DFT results

Q: What does DFT (r2SCAN) give for interstitial Ca in Mn2Fe(CN)6 [P-31m]?
A: The ΔM_tot of the cell on adding one Ca atom is 2 μ_B.